DFT results

| compound | symmetry | case | method | intraband plasma energy ħω_p [eV] |
|---|---|---|---|---|
| Ti-Ta-Mo compound TiTaMo | I4mm, #107 | - | r2SCAN+rVV10, from the optical spectrum | 5.46 |
| ZrZn2Ge2 | P-3m1 | - | r2SCAN, from the optical spectrum | 3.42 |
| iridium silicide (Ir3Si) | I4/mcm, #140 | - | r2SCAN, from the optical spectrum | 2.61 |
| D03 FeCo3 | - | - | r2SCAN, from the optical spectrum | 8.13 |
| Y4BSe3 | R-3m | - | r2SCAN, from the optical spectrum | 3.32 |
| NbVInC | P63mc | wavelength: 633, thickness: 10 | PBEsol, from the optical spectrum | 3.75 |
| Ti-Ru compound Ti5Ru | C2/m, #12 | - | r2SCAN, from the optical spectrum | 3.12 |
| Sr5Ir6O18 | Im-3 | - | r2SCAN, from the optical spectrum | 0.84 |
| Na-In-Ga compound NaIn2Ga | P4/mmm, #123 | - | r2SCAN+rVV10, from the optical spectrum | 8.93 |
| protactinium mononitride | Fm-3m, #225 | - | r2SCAN, from the optical spectrum | 4.61 |
| Fe-Co-Al compound Fe2Co3Al | P-3m1, #164 | - | r2SCAN, from the optical spectrum | 5.61 |
| Ti-Nb-Bi compound Ti2NbBi | P4/mmm, #123 | - | r2SCAN, from the optical spectrum | 3.83 |
| zirconium oxide (Zr3O) | R-3c, #167 | - | r2SCAN, from the optical spectrum | 2.13 |
| Ti2Nb8Mo | C2/m | - | r2SCAN, from the optical spectrum | 4.62 |
| Ca-Mg-Ir compound CaMg4Ir | Cmcm, #63 | - | r2SCAN, from the optical spectrum | 4.08 |
| strontium niobium oxide (Sr2NbO4) | I4/mmm, #139 | - | r2SCAN+rVV10, from the optical spectrum | 3.00 |